DFT results

1. RbTaSBr4 in C2, No. 5: HSE06+D3 computed VBM–CBM gap 2.9 eV
2. Zn3V2TeO10 in P21/c, No. 14: hybrid DFT (HSE06) computed VBM–CBM gap 4.3 eV [experiment: Zn3V2TeO10 (phase not stated): band gap 2.96 eV (monoclinic)]
3. titanium tin oxide (Ti3Sn2O10) in Cmm2, No. 35: hybrid DFT (HSE06) computed VBM–CBM gap 3.4 eV
4. Zn8TeSe7 in F-43m, No. 216: G0W0 with spin-orbit coupling computed VBM–CBM gap 2.2 eV
5. Cs2ZrO(P2O7) in Pnma: hybrid DFT (HSE06) computed VBM–CBM gap 6.6 eV
6. olivine Er2ZnS4: hybrid DFT (HSE06) (remark: 4f levels left out) computed VBM–CBM gap 3.3 eV
7. La3NS3 in Pnma, No. 62: evGW0 computed VBM–CBM gap 2.4 eV
8. Zr3TeCl7 in P3m1, No. 156: r2SCAN+rVV10 computed VBM–CBM gap 0.7 eV
9. Sb(N3)3 in P-1: DD-r2SCANH with spin-orbit coupling computed VBM–CBM gap 4.2 eV
10. Zn15PbGe16As8P24 in P1: r2SCANh computed VBM–CBM gap 1.1 eV
11. cesium thulium tungsten oxide (CsTmW2O8) in C2/c, No. 15: hybrid DFT (HSE06) (remark: 4f levels left out) computed VBM–CBM gap 5.0 eV
12. Cd3TeSe2 in Fdd2: hybrid DFT (HSE06) computed VBM–CBM gap 1.4 eV
13. SrZnPF in P4/nmm, No. 129: hybrid DFT (HSE06) computed VBM–CBM gap 1.7 eV
14. zinc rhenium oxide (ZnRe2O8) in P-3m1, No. 164: G0W0 with spin-orbit coupling computed VBM–CBM gap 6.8 eV
15. chalcopyrite MgSnAs2: DD-r2SCANH with spin-orbit coupling computed VBM–CBM gap 1.4 eV
16. Sc6IrO12 in R-3: hybrid DFT (HSE06) computed VBM–CBM gap 2.0 eV
17. lithium copper silicide (Li2Cu3Si) in R-3m, No. 166: DFT (r2SCAN) computed VBM–CBM gap 0.0 eV
18. Zr8V15O52(AsO4) in R3, No. 146: hybrid DFT (HSE06) computed VBM–CBM gap 4.1 eV
19. lithium hafnium germanide (LiHf15Ge16) in Cm, No. 8, spin-paired calculation: DFT (r2SCAN) computed VBM–CBM gap 0.0 eV
20. Y2Ge2O7 in P21/m: DFT (r2SCAN) computed VBM–CBM gap 4.5 eV
21. BiSb2Te3 in P-3m1, No. 164: HSE06+D3 computed VBM–CBM gap 0.0 eV
22. Zn2Sn2SbP3 in C2, No. 5: hybrid DFT (HSE06) computed VBM–CBM gap 1.1 eV
23. KSr4(BO3)3 in Ama2, No. 40: hybrid DFT (HSE06) computed VBM–CBM gap 6.0 eV [experiment: optical gap 3.91 eV (powder, 298 K, diffuse reflectance)]
24. calcium lead telluride (CaPbTe2) in R-3m, No. 166: hybrid DFT (HSE06) computed VBM–CBM gap 2.0 eV
25. K3AlTe3 in P21/c: DD-r2SCANH with spin-orbit coupling computed VBM–CBM gap 3.8 eV
26. sodium titanium oxide (Na4TiO4) in Cmcm, No. 63: hybrid DFT (HSE06) computed VBM–CBM gap 4.9 eV
27. Ag16Ga8Al8OSe31 in P1, No. 1: HSEsol computed VBM–CBM gap 1.8 eV
28. scandium tungsten nitride (ScWN3) in R3c, No. 161: an optimally tuned hybrid with spin-orbit coupling computed VBM–CBM gap 2.1 eV
29. cesium tin iodide (CsSnI3) in Pnma, No. 62: hybrid DFT (HSE06) computed VBM–CBM gap 2.7 eV
30. ZnGa4P4S in R3m, No. 160: hybrid DFT (HSE06) computed VBM–CBM gap 2.3 eV
31. CuCdAlTe3 in Cm: DD-r2SCANH with spin-orbit coupling computed VBM–CBM gap 1.6 eV
32. Cs3GeSe3 in C2/c, No. 15: DD-r2SCANH with spin-orbit coupling computed VBM–CBM gap 3.3 eV